We ran SCAN+rVV10 on OSc6 (P-31m) (at 2 GPa) and found that its density of electronic states g(E) within roughly 0.2 eV on either side of the Fermi level is 1.394 states/eV per atom.

We ran r2SCAN meta-GGA on Y3Rh2Ag (P4/mmm) (-0.75% biaxial strain in the (001) plane) (remark: doubtful) and found that its density of electronic states g(E) within roughly 0.2 eV on either side of the Fermi level is 0.708 states/eV per atom.

When MoSi2 (P4/mmm) is calculated with HISS, the density of electronic states g(E) within roughly 0.2 eV on either side of the Fermi level is 0.500 states/eV per atom.

When Ca3RhSr (Pm-3m) is calculated with HSE06 hybrid DFT, the density of electronic states g(E) within roughly 0.2 eV on either side of the Fermi level is 0.818 states/eV per atom.

When B2 YZn (at 1 GPa) is calculated with LDA+SOC, the density of electronic states g(E) within roughly 0.2 eV on either side of the Fermi level is 1.186 states/eV per atom and the Fermi-surface average of vF is 2.743 10⁵ m/s.

When LuY4 (I4/m) is calculated with r2SCAN+SOC, the density of electronic states g(E) within roughly 0.2 eV on either side of the Fermi level is 1.643 states/eV per atom.

We ran GGA-PBEsol on InOSr3 (Pm-3m) and found that its density of electronic states g(E) within roughly 0.2 eV on either side of the Fermi level is 0.978 states/eV per atom, its Voigt–Reuss–Hill shear modulus is 17.72 GPa, its Hill-averaged Young's modulus is 46.68 GPa, its C11 is 51.08 GPa, its C12 is 38.38 GPa and its C44 is 34.14 GPa.

We ran GGA-PBEsol on AgGa3Sr (I4mm) and found that its density of electronic states g(E) within roughly 0.2 eV on either side of the Fermi level is 0.341 states/eV per atom, its Voigt–Reuss–Hill shear modulus is 29.76 GPa, its Hill-averaged Young's modulus is 76.84 GPa, its C11 is 99.44 GPa, its C12 is 25.87 GPa and its C13 is 51.45 GPa.

We ran HISS+SOC on In6Rh (P4/mmm) (on the lattice of NiIn6) and found that its density of electronic states g(E) within roughly 0.2 eV on either side of the Fermi level is 0.460 states/eV per atom.

We ran HSE06 hybrid DFT on Heusler FeCo2Ge (Fm-3m) (+1.6% uniaxial strain along [111], other dimensions held) and found that its density of electronic states g(E) within roughly 0.2 eV on either side of the Fermi level is 0.118 states/eV per atom, its spin polarisation near the Fermi level is 99.01 %, its highest spin moment of any atom is 3.316 Bohr magnetons, its strain energy Es is 3.271 meV atom⁻¹ and its uniaxial stress (tension positive) is 5.502 GPa.

When In3Rh2 (P-3m1) (at 16 GPa) is calculated with GGA-PBEsol, the density of electronic states g(E) within roughly 0.2 eV on either side of the Fermi level is 0.578 states/eV per atom.

When BTaW (Cmcm) is calculated with r2SCAN meta-GGA, the density of electronic states g(E) within roughly 0.2 eV on either side of the Fermi level is 0.286 states/eV per atom, the orientationally averaged unscreened plasma frequency is 4.664 eV and the orientationally averaged ρλ figure of merit is 15.45 10⁻¹⁶ Ω m².